Computed values

r2SCAN meta-GGA run on Sr2Pd4GeSi3 (P-4m2) finished: unscreened plasma frequency = 5.09 eV, root mean square (RMS) electron velocity on the Fermi surface = 6.53 ×10⁵ m/s, bulk resistivity × electron mean free path = 12.7 ×10⁻¹⁶ Ω m², minimum unscreened plasma frequency = 3.16 eV, max. plasma freq. = 5.82 eV, ρλ product along the best axis = 9.54 ×10⁻¹⁶ Ω m²